Simulation summary

When a slab model of the (111) surface of Nb (about 11 Å thick) is calculated with DFT-r2SCAN, the work function is 4.22 eV.